## gas-phase reaction ZnMe(acac) → ZnMe + acac, acac: acetylacetonato
a collision-limit estimate on r2SCAN-D4//PBE0-D3(BJ) results
remark: not checked against measurements
upper limit of log10 k∞ (k∞ in s⁻¹) at 200 °C: -25.0
upper limit of log10 k∞ (k∞ in s⁻¹) at 300 °C: -17.3
upper limit of log10 k∞ (k∞ in s⁻¹) at 400 °C: -11.9

## sapphire (alumina), substitutional antimony impurity at the aluminum site, charge +1, spin 1/2, about C3 symmetry, nucleus: O with 4 Al at 1.84 to 2.00 Å, 4.2 Å from the atom with the most spin, mean of 3 alike
DD-PBE0 on HSE06 geometries results
remark: this charge is never the stable one
isotropic part of the ¹⁷O hyperfine tensor: -5.95 MHz
¹⁷O axial hyperfine parameter b with A∥ = a + 2b: -1.18 MHz
N↑ − N↓ in the atom's Voronoi cell: 0.007 electrons

## NF3 adsorption on the pristine TiN(111) slab with Ti termination, coverage 1.08 per nm², intact
r2SCAN+rVV10 results
remark: the slab's magnetism is unchecked; the slab's magnetism is probably much exaggerated; at best metastable, as a reacted form is lower in r2SCAN+rVV10
shortest N_ads–Ti_surf bond distance: 2.24 Å
largest F-N bond length change upon adsorption: 0.029 Å

## SiOCH model surface of methylated a-SiO2 (2.8 Si-CH3/nm², 1.4 OH/nm²), reaction [CHO2]* + Ru(tmm)(CO)3 → [CHO2]Ru(tmm)(CO)2* + CO (Ru(tmm)(CO)3 = tricarbonyl(trimethylenemethane)ruthenium) at a full inhibitor layer of HCOOH (bound by HCOOH + OH* → CHO2* + H2O; 1.4 per nm²), 1.45 nm² cell
rev-vdW-DF2//r2SCAN+rVV10 results
remark: not checked against measurements; one patch of a glass that a learned potential made; the slab may have a lower form
energy change of reaction from isolated reactants to adsorbed products: 1.10 eV
ΔE, separated reactants → separated products: 1.20 eV

## the reaction Mo(CH2CHCH2)* + O* → Mo* + CH2CH(CH2)O* on Mo(111)
harmonic transition-state theory on r2SCAN+rVV10//rev-vdW-DF2 results
remark: the same calculation in rev-vdW-DF2 missed its lab check on barriers; the saddle has no imaginary mode on a rigid slab; the saddle is only one stage's, and another may be higher; DFT didn't follow the whole path
log10 of the site-normalized forward rate constant in s⁻¹ at unit coverages, 200 °C: -11.6
log10 of the site-normalized forward rate constant in s⁻¹ at unit coverages, 300 °C: -7.5
log10 of the site-normalized forward rate constant in s⁻¹ at unit coverages, 400 °C: -4.6
log10 of the reverse rate coefficient in s⁻¹ per surface site at 300 °C, for unit coverages of the reacting species: 7.3

## amorphous multicomponent oxide with In, Ga and Zn cations in a mole ratio of 2:2:1, O atom (bonded to 2 In and 2 Ga; to 1 In, 2 Ga and 1 Zn without the defect; 3.96 Å from the defect) at interstitial H (charge -1; as H on metal; nearest metals Zn at 1.6 Å, In at 2.3 Å, In at 2.6 Å, Ga at 3.4 Å and In at 3.6 Å)
r2SCAN results
remark: such values missed their lab check; a learned potential made the glass; usually not the lowest form at this charge
¹⁷O QCC (C_Q): 2.96 MHz
quadrupolar asymmetry parameter ηQ: 0.81

## bond scission in SiHI2* yielding SiHI* + I* on hexagonal MoSi2(10-11) terminated by Si atoms
harmonic transition-state theory on r2SCAN+rVV10//rev-vdW-DF2 results
remark: the same calculation in rev-vdW-DF2 missed its lab check on barriers; the surface itself rearranges; an adsorbate has partly split
log10 of the forward rate constant in s⁻¹ at 200 °C: 10.7
log10 of the forward rate constant in s⁻¹ at 300 °C: 11.0
log10 of the forward rate constant in s⁻¹ at 400 °C: 11.3

## amorphous ternary oxide containing indium and zinc in a mole ratio of 1 to 3, Zn atom (bonded to 5 O; 3.85 Å from the defect) at interstitial H (charge -1; as a hydroxyl; nearest metals Zn at 2.2 Å, Zn at 2.4 Å, Zn at 2.4 Å, In at 2.6 Å and Zn at 2.7 Å)
r2SCAN results
remark: not checked against measurements; a learned potential made the glass; it may ionize in a larger cell; metals trap two of the electrons, and in HSE06 such forms are almost never as stable as charge +1; includes a lasting rearrangement of the glass; without the cell's charged background, about 0.2 eV higher per unit of positive charge; with the core hole its sign may differ
ΔEB(Zn 1s, initial state) with respect to the pristine-film Zn average: -0.17 eV
initial-state Zn 1s core-level binding energy shift relative to the same atom in the defect-free structure: 0.24 eV

## amorphous InGaZnO4 of low density (4.75 g/cm³), O atom (neighbours In at 2.08 Å (which has 4 O), In at 2.10 Å (5 O), In at 2.23 Å (5 O), In at 2.56 Å (6 O)), defect-free, quenched sample 1, 1 eV broadening, energy scale calibrated to ZnO's measured peak
r2SCAN with half a core hole results
remark: such values missed their lab check; a learned potential made the glass
oxygen K-edge photoabsorption onset (defined by σ reaching 0.25 Mb): 531.41 eV
normalized first moment of the O K-edge XAS spectrum over 528–548 eV: 538.41 eV
X-ray absorption peak energy Ep (O K edge, 1st of 3 peaks): 533.0 eV
absorption peak position E_peak at the O K edge (peak 2 of 3): 538.3 eV
energy of the 3rd of 3 absorption maxima at the oxygen K edge: 540.7 eV

## Si (Fd-3m), ordered alloy with Sn on 1 of 16 Si sites, neutral Si15Sn cell of symmetry F-43m, in shear on (111) along [11-2], other stresses relaxed
r2SCAN results
change in volume when sheared to 21% strain: -1.6 %
change in volume when sheared to 24.5% strain: -2.3 %
change in volume when sheared to 28% strain: -3.0 %
change in volume when sheared to 31.5% strain: -3.8 %
change in volume when sheared to 35% strain: -4.7 %
change in volume when sheared to 38.5% strain: -5.7 %

## bare monoclinic HfO2(001), ordered monolayer of the phosphonic acid C11H25O3P (R-PO(OH)2 → RPO3H* + H*, R = undecyl, H* on a surface anion)
rev-vdW-DF2 results
remark: not checked against measurements; a small difference, which magnifies errors; at one density or more, includes a rearrangement of the surface; at one density or more, protons moved, so the layer isn't quite the equation's product
reaction energy ΔEr per molecule inserted into the monolayer (from 2.53 to 3.79 molecules/nm², negative if downhill): -3.7 eV

## first transition state in the aqueous oxidation of the Si-Si bond of Si(SiH3)2(OH)-SiH3 (a cluster model of silicon) by H2SO5, 3 further explicit waters, etchant at 1 mol/L, its parts already together, multistep oxidation; at this point: Si-O forms and H transfer
B3LYP-D4/C-PCM results
Si–Si_LG distance (LG: leaving group): 2.356 Å
imaginary-mode frequency νi (magnitude): 151 cm⁻¹
length of the partially formed Si-O bond: 2.118 Å
angle between the incoming and leaving groups at the reaction center: 83 °

## wurtzite ZnO with S on 2.08% of the anion sites, stress-free, Zn48O47S cell
HSE06 results
remark: this method missed its lab check
calculated band-gap energy (counting any defect levels): 2.42 eV

## AlN(0001) with its topmost Al atoms 75% NH2-capped and 25% NH3-capped, following MoCl5 chemisorption via N-H* + MoCl5 → N-MoCl4* + HCl, H2 adsorbed, 1.00 nm² cell, gas at 10 Pa
transition-state theory on optB88-vdW//r2SCAN+rVV10 results
remark: not checked against measurements; the polar slab has an unscreened field; the precursor's own reaction is doubtful
common logarithm of the fraction of sites occupied by the intact molecule at equilibrium at 250 °C, disregarding reactions: -7.6

## polar orthorhombic (Pca21) Hf0.5Zr0.5O2 with Ga on 12.5% of the cation sites and compensating vacancies on 3.12% of the O sites, stress-free, one quasi-random Hf14Zr14Ga4O62 cell
r2SCAN+rVV10 results
remark: not checked against measurements
calculated band-gap energy (counting any defect levels): 4.28 eV

## gas-phase dissociative ionization e⁻ + TiCp(OH) → TiCp + OH⁺ + 2 e⁻
CCSD(T)//ωB97X-D3(BJ) results
remark: not checked against measurements; a ground state's spin is unsure
0 K thermochemical threshold energy: 18.54 eV